Calculated properties

With LDA, we obtain for P21/c Hf₀.₅Zr₀.₅O₂ with 9.38% of the cations replaced by Mn, charge-balanced by O vacancies at 4.69% site concentration (stress-free, one quasi-random Zr15Hf14Mn3O61 cell) (remark: not checked against measurements) an energy relative to the polar Pca21 phase of -33.3 meV per formula unit.
Calculations on monoclinic (P21/c) HfO2 with Al on 6.25% of the cation sites, Si on 3.12% of the cation sites and compensating vacancies on 1.56% of the O sites (stress-free, one quasi-random Hf29Al2SiO63 cell) with r2SCAN+rVV10 (remark: not checked against measurements) yield an energy relative to the polar Pca21 phase of -32.9 meV per formula unit.
With LDA, we obtain for P42/nmc tetragonal Hf₀.₅Zr₀.₅O₂, Yb on 18.8% of cation sites, compensating O vacancies on 4.69% of O sites (stress-free, one quasi-random Hf13Zr13Yb6O61 cell) (remark: the same calculation in r2SCAN+rVV10 missed its lab check; the polar phase is strongly distorted; nearer to cubic than to tetragonal) an energy relative to the polar Pca21 phase of -62.3 meV per formula unit.
Calculations on m-phase ZrO₂ (space group P21/c) with 12.5% Ge on the cation sublattice in a clustered, adjacent-site configuration (stress-free, Zr28Ge4O64 cell) with r2SCAN+rVV10 (remark: not checked against measurements; the monoclinic phase is strongly distorted) yield an energy relative to the polar Pca21 phase of -6.6 meV per formula unit.
Calculations on monoclinic (P21/c) Hf0.5Zr0.5O2 with Al on 6.25% of the cation sites and Ta on 6.25% of the cation sites (stress-free, one quasi-random Hf14Zr14Al2Ta2O64 cell) with r²SCAN (remark: not checked against measurements) yield an energy relative to the polar Pca21 phase of -54.3 meV per formula unit.
Calculations on antipolar orthorhombic (Pbca) ZrO2 with La on 3.12% of the cation sites, Al on 3.12% of the cation sites and compensating vacancies on 1.56% of the O sites (stress-free, one quasi-random Zr30LaAlO63 cell) with PBEsol (remark: not checked against measurements) yield an energy relative to the polar Pca21 phase of -14.8 meV per formula unit.
With r²SCAN, we obtain for P21/c Hf₀.₅Zr₀.₅O₂ with 3.12% of the cations replaced by Be, charge-balanced by O vacancies at 1.56% site concentration (stress-free, one quasi-random Zr16Hf15BeO63 cell) (remark: not checked against measurements) an energy relative to the polar Pca21 phase of -55.1 meV per formula unit.
With r2SCAN+rVV10, we obtain for tetragonal (P42/nmc) HfO₂ co-doped with 6.25 at.% La and 6.25 at.% Ta (cation basis) (stress-free, one quasi-random Hf28La2Ta2O64 cell) (remark: this method missed its lab check; the tetragonal cell is distorted, and is tetragonal only on average) an energy relative to the polar Pca21 phase of 42.9 meV per formula unit.
Calculations on tetragonal (P42/nmc) Hf0.5Zr0.5O2 with La on 6.25% of the cation sites, Y on 6.25% of the cation sites and compensating vacancies on 3.12% of the O sites (stress-free, one quasi-random Hf14Zr14La2Y2O62 cell) with r²SCAN (remark: the same calculation in r2SCAN+rVV10 missed its lab check) yield an energy relative to the polar Pca21 phase of -5.0 meV per formula unit.
With r2SCAN+rVV10, we obtain for monoclinic P21/c ZrO₂ co-doped with Al (12.5%) and Nb (12.5%) on the cation sublattice (stress-free, one quasi-random Zr24Al4Nb4O64 cell) (remark: not checked against measurements) an energy relative to the polar Pca21 phase of -40.3 meV per formula unit.
Calculations on monoclinic (P21/c) ZrO2 with Cd on 9.38% of the cation sites and compensating vacancies on 4.69% of the O sites (stress-free, one quasi-random Zr29Cd3O61 cell) with r2SCAN+rVV10 (remark: not checked against measurements; the polar phase is strongly distorted) yield an energy relative to the polar Pca21 phase of -27.5 meV per formula unit.
Calculations on antipolar orthorhombic Hf₀.₅Zr₀.₅O₂ (Pbca) with 6.25 cat.% La, 6.25 cat.% Sc and charge-compensating oxygen vacancies (3.12% of O sites) (stress-free, one quasi-random Hf14Zr14La2Sc2O62 cell) with LDA (remark: not checked against measurements; the polar phase is strongly distorted) yield an energy relative to the polar Pca21 phase of -0.4 meV per formula unit.
With HSE06 on r2SCAN+rVV10 geometries, we obtain for orthorhombic HfO₂ (Pbcn, nonpolar) with cation substitution levels of 6.25% Y and 3.12% Ti and a compensating O-site vacancy fraction of 1.56% (stress-free, one quasi-random Hf29Y2TiO63 cell) (remark: not checked against measurements) an energy relative to the polar Pca21 phase of 17.9 meV per formula unit.
Calculations on centrosymmetric orthorhombic (Pbcn) Hf₀.₂₅Zr₀.₇₅O₂ with Ce dopants on 3.12% of the metal sites (stress-free, one quasi-random Zr24Hf7CeO64 cell) with PBEsol (remark: not checked against measurements) yield an energy relative to the polar Pca21 phase of 95.7 meV per formula unit.
Calculations on C-substituted HfO₂ with the tetragonal P42/nmc structure and an C cation fraction of 3.12% (stress-free, one quasi-random Hf31CO64 cell) with r²SCAN (remark: the same calculation in r2SCAN+rVV10 missed its lab check; the tetragonal cell is distorted, and is tetragonal only on average) yield an energy relative to the polar Pca21 phase of 52.3 meV per formula unit.
With HSE06 on r2SCAN+rVV10 geometries, we obtain for Hf₀.₅Zr₀.₅O₂:Al,Si (P21/c monoclinic), Al on 12.5% and Si on 6.25% of cation sites, compensating vacancies on 3.12% of O sites (stress-free, one quasi-random Hf13Zr13Al4Si2O62 cell) (remark: not checked against measurements; the polar phase is strongly distorted) an energy relative to the polar Pca21 phase of -112.9 meV per formula unit.
With r²SCAN, we obtain for tetragonal (P42/nmc) ZrO₂ co-doped with 6.25 at.% Y and 6.25 at.% Nb (cation basis) (stress-free, one quasi-random Zr28Y2Nb2O64 cell) (remark: the same calculation in r2SCAN+rVV10 missed its lab check) an energy relative to the polar Pca21 phase of 13.4 meV per formula unit.
With r2SCAN+rVV10, we obtain for P42/nmc tetragonal HfO₂, Sr on 6.25% of cation sites, compensating O vacancies on 3.12% of O sites (stress-free, one quasi-random Hf30Sr2O62 cell) (remark: this method missed its lab check; the tetragonal cell is distorted, and is tetragonal only on average) an energy relative to the polar Pca21 phase of -13.9 meV per formula unit.
With LDA, we obtain for Sn-substituted ZrO₂ with the tetragonal P42/nmc structure and an Sn cation fraction of 25% (stress-free, one quasi-random Zr24Sn8O64 cell) (remark: the same calculation in r2SCAN+rVV10 missed its lab check; the tetragonal cell is distorted, and is tetragonal only on average) an energy relative to the polar Pca21 phase of 8.2 meV per formula unit.
Calculations on antipolar orthorhombic ZrO₂ (Pbca) with 6.25% of the cations replaced by Al and 3.12% of the anions by F (stress-free, one quasi-random Zr30Al2O62F2 cell) with PBEsol (remark: not checked against measurements) yield an energy relative to the polar Pca21 phase of 5.5 meV per formula unit.
Calculations on monoclinic (P21/c) ZrO2 with Al on 6.25% of the cation sites, Y on 6.25% of the cation sites and compensating vacancies on 3.12% of the O sites (stress-free, one quasi-random Zr28Al2Y2O62 cell) with LDA (remark: not checked against measurements; a more distorted form of the stress-free polar phase is lower) yield an energy relative to the polar Pca21 phase of -41.5 meV per formula unit.
With r²SCAN, we obtain for HfO₂ in the tetragonal P42/nmc structure with Ta replacing 6.25% of the cations and N replacing 3.12% of the anions (stress-free, one quasi-random Hf30Ta2O62N2 cell) (remark: the same calculation in r2SCAN+rVV10 missed its lab check; the tetragonal cell is distorted, and is tetragonal only on average) an energy relative to the polar Pca21 phase of 63.3 meV per formula unit.
Calculations on antipolar orthorhombic (Pbca) HfO2 with Al on 12.5% of the cation sites and compensating vacancies on 3.12% of the O sites, with the dopants filling adjacent cation planes in turn, normal to the polar phase's c axis (stress-free, Hf28Al4O62 cell) with HSE06 on r2SCAN+rVV10 geometries (remark: not checked against measurements) yield an energy relative to the polar Pca21 phase of 26.2 meV per formula unit.
With r2SCAN+rVV10, we obtain for the tetragonal P42/nmc phase of ZrO₂ with V substituting on 12.5% of the cation sublattice, charge-balanced by vacancies on 3.12% of the cation sites (stress-free, one quasi-random Zr27V4O64 cell) (remark: this method missed its lab check; the tetragonal cell is distorted, and is tetragonal only on average) an energy relative to the polar Pca21 phase of -29.5 meV per formula unit.